Computed values

CaIrB [C2/m]; PBEsol; formation energy: -0.5 eV per atom
monoclinic Zr2HfCa3N6 [C2/m]; r2SCAN+rVV10; formation energy: -1.9 eV per atom
trigonal Cu6Cd3MgSi2 [P3m1]; PBEsol; formation energy: -0.1 eV per atom
monoclinic BiSbS3 [C2/m]; r2SCAN (remark: doubtful: it includes the strain energy of another functional's geometry); formation energy: -0.3 eV per atom
tetragonal AgSrBaSbO6 [I-4]; PBEsol+D3(BJ); formation energy: -2.0 eV per atom
monoclinic Mo4TiS8Se2 [Cm]; r2SCAN+D3(BJ); formation energy: -1.1 eV per atom
monoclinic ReWS2Se2 [Cm]; LDA; formation energy: -0.6 eV per atom
tetragonal Fe4WMoTi6 [I4/mmm]; mBEEF (remark: doubtful: it includes the strain energy of another functional's geometry); formation energy: -0.2 eV per atom
Sc4RuAg3 [P4/mmm]; SOGGA (remark: doubtful: it includes the strain energy of another functional's geometry); formation energy: -0.4 eV per atom
tetragonal HfLa4As5 [I4]; r2SCAN+SOC (remark: doubtful: it includes the strain energy of another functional's geometry); formation energy: -1.7 eV per atom
rhombohedral Zn4AgAu2 [R-3m]; GAM; formation energy: 0.0 eV per atom
Sc2AsO [R-3m]; HSE06; formation energy: -2.0 eV per atom
SnAs [R3m]; rMS-RPBEl (remark: doubtful: it includes the strain energy of another functional's geometry); formation energy: 0.0 eV per atom
Al3BAs2P2 [Cm]; r2SCAN; formation energy: -0.4 eV per atom
monoclinic SnIn2PdCu5Sb [Pm]; MACE-MPA-0 (machine-learned potential); formation energy: 0.0 eV per atom
monoclinic Ag3Au2Ni4 [C2/m]; HSE06 (remark: doubtful: it includes the strain energy of another functional's geometry); formation energy: 0.0 eV per atom
Ga2Al2NP3 [Cm]; PET-OMAD-S+D3(BJ) (machine-learned potential); formation energy: -0.5 eV per atom
tetragonal silver zinc phosphate [I-4]; LDA (remark: doubtful: it includes the strain energy of another functional's geometry); formation energy: -1.8 eV per atom
Li3Ag4Au4 [Cm]; OFR2 (remark: doubtful: it includes the strain energy of another functional's geometry); formation energy: -0.3 eV per atom
monoclinic Ni3Se4O10Cl2 [C2/m]; r2SCAN+rVV10 (remark: not the ground state); formation energy: -1.0 eV per atom
tetragonal Ga2In3Te5 [I4/mmm]; PET-OMat-S (machine-learned potential); formation energy: -0.3 eV per atom
orthorhombic SnSTe [Pmc2_1]; r2SCAN (remark: doubtful: it includes the strain energy of another functional's geometry); formation energy: -0.3 eV per atom
monoclinic Sn4GeSSe9 [Cm], 2D form, 1-layer; r2SCAN+D3(BJ); formation energy: -0.3 eV per atom
tetragonal AlCa2Sr [P4mm]; SevenNet-0 (machine-learned potential); formation energy: -0.1 eV per atom